Calculated properties

Task: estimate the r²SCAN+rVV10 result for the reaction As-Se + HCl → As-Cl + H-Se of one molecule with one As-Se bond in a-As2Se3 (at one 2.41 Å bond picked as typical, with the attacked As bonded to 3 Se, and the leaving Se to 2 As at an angle of 93° to the bond, before the molecule comes) (remark: a learned potential made the glass).
Answer: Bader charge of the attacked As 0.48 e and Bader charge of the leaving Se -0.32 e